According to PET-OMat-S (machine-learned potential), Ir2NiO6 (P42/mnm) has an elastic constant C44 of 97.25 GPa and a Poisson's ratio (Hill average) of 0.312.

At the HSEsol level, Al_Ga[0] in ordered Ga0.5Al0.5P0.5Sb0.5 (P-4m2) (32-atom cell) shows a calculated widest gap near the Fermi level of 1.019 eV and a calculated gap between filled and empty levels of 1.019 eV.

According to DFT (PBEsol), the (111) surface of Ni (Fm-3m) (10.0 Å film) has a surface energy of 2.29 J/m². Experiment gives Ni (Fm-3m) a mean surface energy of 2.28 J/m².

According to rVV10, Ge4SSe2Te (Pm) has a lowest optical phonon at the zone centre (negative if imaginary) of 22.39 cm⁻¹.

According to GAM, Hf5Ru4Ni (P4/mmm) has a calculated band gap of 0.00 eV.

According to DFT (PBEsol), BaMg2Au (R3m) has a density of states within about 0.2 eV of the Fermi level of 0.625 states/eV per atom, a mean Fermi velocity of 4.885 10⁵ m/s, a shear modulus (Hill average) of 13.25 GPa, a Young's modulus (Hill average) of 34.92 GPa, an elastic constant C11 of 66.33 GPa and an elastic constant C12 of 34.09 GPa.

At the hybrid DFT (HSE06) level, V_Ru[0] in ScRuNiSi2 (I-4m2) (25-atom cell, from the pure elements) (remark: doubtful: it includes the strain energy of another functional's geometry) shows a defect formation energy of 2.12 eV.

At the optB88-vdW level, a ScTi2PtN(100) slab (I4/mcm) (8.5 Å film) shows a work function of 3.11 eV.

At the AM05 level, a Ga4NPAs2(100) slab (I-42m) (13.3 Å film) shows an ionization potential of 4.51 eV.

At the DFT (r2SCAN) level, a Li3NbO4(010) slab (Pmn21) (11.2 Å film) shows an ionization potential of 6.60 eV.

At the DFT (r2SCAN) level, an AgZnTe2(110) slab (I-42d) (4.4 Å film) shows a work function of 5.75 eV.

At the r2SCAN+rVV10+SOC level, MgZr3N (Pm-3m) shows a density of states within about 0.4 eV of the Fermi level of 0.532 states/eV per atom.

At the r2SCAN+D3(BJ) level, Cd substituting for Ag in AgCN4H4 (P-1) (1 in 4) shows a calculated widest gap near the Fermi level of 1.690 eV and a calculated gap between filled and empty levels of 0.330 eV.

At the DFT (PBEsol) level, V_Al[0] in ordered BaGa0.5Al0.5 (R3m) (28-atom cell, from the pure elements) shows a defect formation energy of 1.41 eV.

At the hybrid DFT (HSE06) level, a Pt2Au2Cu3(100) slab (P-1) (8.1 Å film) (remark: doubtful: it includes the strain energy of another functional's geometry) shows a surface energy of 1.50 J/m².

At the DFT (r2SCAN) level, a Pd2Ni(001) slab (I4/mmm) (5.4 Å film) shows a work function of 4.85 eV.

At the GAM level, BaMgPt2Ga2 (C2/m) shows a calculated band gap of 0.00 eV.

At the SevenNet-l3i5 (machine-learned potential) level, a WRh3(100) slab (Pmmn) (4.3 Å film) shows a surface energy of 1.79 J/m².

According to DFT (r2SCAN), Zn4As5P3 (P1) has a volume of 22.0 Å³ per atom.

At the GAM level, FeCoNi6 (Fm-3m) shows a net moment of 1.14 μB per atom.

According to DFT-LDA, Te_As (site 3 of 5) in ordered In0.75Ga0.25As0.625Sb0.375 (Pm) (1 in 10) (remark: doubtful: it includes the strain energy of another functional's geometry) has a substitution energy of 0.15 eV.

At the PET-OMAD-S (machine-learned potential) level, La_Sr in Sr2Au4Ge3Sb (C222) (1 in 6) shows a substitution energy of -0.47 eV.

According to MACE-MPA-0+D3(BJ) (machine-learned potential), V_Al[0] (site 7 of 7) in ordered In0.125Al0.875P0.625As0.375 (Cm) (32-atom cell, from the pure elements) (remark: doubtful: the cell, or its vacuum, may be too small for this result) has a defect formation energy of 3.75 eV.

At the DFT (r2SCAN) level, Hf4ZnInN2 (P-6m2) shows a lattice constant a of 3.231 Å and a lattice constant c of 14.26 Å.